Calculated properties

1. Ba2 Cr1 O6 Ti1 (P3m1, trigonal): PBE+U max. atomic spin moment ms 2.610 μ_B